Computed values

Ca-Au-Zn compound Ca₃Au₄Zn₇ (P1̄), neutral zinc on the gold site (5-fold site), 28-atom host supercell; GGA-PBEsol; N(E) within ~0.4 eV of EF 0.412 states/eV per atom
4H(b)-tantalum diselenide, tin at the selenium position (site 2 of 2), on 1 of 24 sublattice sites; rev-vdW-DF2; N(E) within ~0.4 eV of EF 0.544 states/eV per atom
Ti-In compound Ti₂In₅ (P4/mbm), tin at the titanium position, on 1 of 8 sublattice sites; r2SCAN+SOC; N(E) within ~0.4 eV of EF 0.584 states/eV per atom
Sr-Ni-Cu-Zn compound SrNiCuZn (R3m); vdW-DF2; N(E) within ~0.4 eV of EF 0.482 states/eV per atom
lead tin mercury telluride (Pb₃Sn₂HgTe₆) (P1̄); r²SCAN; N(E) within ~0.4 eV of EF 0.272 states/eV per atom
Ti-Nb-Au compound Ti₅Nb₂Au (I4/mmm), tungsten at the titanium position (next to 8 Ti), on 1 of 20 sublattice sites; GGA-PBEsol; N(E) within ~0.4 eV of EF 1.403 states/eV per atom
Ti2Zn3Al3 (Pmmm); optB88-vdW (remark: doubtful: the average over energy may be far from the value at the Fermi level itself, and can even change the other way); N(E) within ~0.4 eV of EF 0.357 states/eV per atom
Ta-Pt-Al compound TaPt₁₂Al₃ (P4/mmm), neutral tantalum on the aluminum site (site 1 of 2), 32-atom host supercell; r²SCAN; N(E) within ~0.4 eV of EF 0.355 states/eV per atom
ScBiSe (P4/nmm), neutral H interstitial, 24-atom cell; HSEsol; N(E) within ~0.4 eV of EF 0.411 states/eV per atom
SnWS₃Se (Imm2); r2SCAN+SOC; N(E) within ~0.4 eV of EF 0.317 states/eV per atom
zirconium titanium nitride (Zr₅TiN₆) (P3̄m1), hafnium at the titanium position, on 1 of 4 sublattice sites; r²SCAN; N(E) within ~0.4 eV of EF 0.331 states/eV per atom
Ta2NbMoS8 (Pmm2), Br substituting for S (next to 2 Mo and 1 Ta), 1 in 16; r2SCAN+D3(BJ); N(E) within ~0.4 eV of EF 0.421 states/eV per atom
Th3P4-type La₃Te₄, neutral helium interstitial, 28-atom host supercell; HSE; N(E) within ~0.4 eV of EF 0.606 states/eV per atom
gold indium antimonide (Au₅In₆Sb₄) (P1), neutral gold vacancy (site 4 of 5), 30-atom host supercell; GGA-PBEsol; N(E) within ~0.4 eV of EF 0.403 states/eV per atom
Ca-Pt-Cu-Al compound Ca₂Pt₃CuAl₄ (P4̄m2), neutral aluminum vacancy (site 1 of 3), 30-atom host supercell; r2SCAN+SOC; N(E) within ~0.4 eV of EF 0.439 states/eV per atom
Sc₄GeAs₂Se (P2/m); HSE12s; N(E) within ~0.4 eV of EF 0.146 states/eV per atom
TaNb3S8 (Immm); HISS (remark: doubtful: the cells may differ in a second way, such as a distortion that only some of them made, so their differences needn't come from the stated change); N(E) within ~0.4 eV of EF 0.293 states/eV per atom
barium vanadium oxide (Ba₅V₅O₁₄) (P3̄m1), phosphorus at the vanadium position (site 2 of 3), on 1 of 5 sublattice sites; r²SCAN; N(E) within ~0.4 eV of EF 0.153 states/eV per atom; spin polarisation near the Fermi level 79.15 %; total magnetization of the cell 5 μB; highest spin moment of any atom 1.877 μB
magnesium platinum phosphide (MgPt₅P) (P4/mmm), chlorine at the phosphorus position, on 1 of 4 sublattice sites; GGA-PBEsol; N(E) within ~0.4 eV of EF 0.438 states/eV per atom
TaHf₂S₄Se₂ (P3̄m1), antimony at the sulfur position (site 2 of 2), on 1 of 16 sublattice sites; r²SCAN; N(E) within ~0.4 eV of EF 0.273 states/eV per atom
WH (P-3m1), Mo substituting for W, 1 in 18; GGA-PBEsol; N(E) within ~0.4 eV of EF 0.372 states/eV per atom
Ti-Nb-Al compound TiNb₁₄Al (P4/mmm), neutral niobium vacancy (site 2 of 5), 32-atom host supercell; r²SCAN; N(E) within ~0.4 eV of EF 1.044 states/eV per atom
Sr-Cu compound Sr₅Cu₃ (Fmmm); LDA; N(E) within ~0.4 eV of EF 0.691 states/eV per atom
copper iron cobalt germanide (CuFeCoGe₂) (Pmma); AM05; N(E) within ~0.4 eV of EF 0.672 states/eV per atom
Hf-Cr-Al compound HfCrAl₆ (P4/mmm), molybdenum at the chromium position, on 1 of 4 sublattice sites; r²SCAN; N(E) within ~0.4 eV of EF 0.314 states/eV per atom; spin polarisation near the Fermi level -13.72 %; total magnetization of the cell 8.059 μB; highest spin moment of any atom 2.996 μB
C14 Zn₂Ti (P6₃/mmc); HSE; N(E) within ~0.4 eV of EF 0.326 states/eV per atom; spin polarisation near the Fermi level -3.29 %; highest spin moment of any atom 1.251 μB
Zn-In compound ZnIn₇ (Fm3̄m); r2SCAN+rVV10 (remark: doubtful); N(E) within ~0.4 eV of EF 0.498 states/eV per atom
Ca-In compound Ca₅In (P4/mmm), lead at the indium position, on 1 of 4 sublattice sites; GGA-PBEsol; N(E) within ~0.4 eV of EF 0.972 states/eV per atom
Ti-V-Mo-Co compound TiVMoCo (P4mm), iron at the cobalt position, on 1 of 8 sublattice sites; r2SCAN+rVV10 (remark: doubtful); N(E) within ~0.4 eV of EF 0.795 states/eV per atom; spin polarisation near the Fermi level 15.66 %; total magnetization of the cell 4.733 μB; highest spin moment of any atom 1.844 μB
L12 SnPt₃, beryllium at the platinum position, x_Be = 4.17%; LDA; N(E) within ~0.4 eV of EF 0.329 states/eV per atom
L12 Ni₃Ge, bismuth at the germanium position, on 1 of 8 sublattice sites; GGA-PBEsol; N(E) within ~0.4 eV of EF 0.633 states/eV per atom
Au-Al compound Au₇Al₅ (C2/m), thallium at the aluminum position (12-fold site), on 1 of 15 sublattice sites; HSE; N(E) within ~0.4 eV of EF 0.233 states/eV per atom